Task: estimate the PBEsol on rescaled r2SCAN geometries result for cleavage along a (111) plane decorated with H interstitials in Rh (space group Fm-3m) (H coverage of the plane 31.98 atoms nm⁻² or 2 per primitive 1×1 cell, no net cell charge, cleavage through a 2.19 Å interlayer gap) (remark: not checked against measurements; the guests' form in the crystal is probably only metastable).
Answer: relaxed work of separation (both faces together) 1.157 J/m²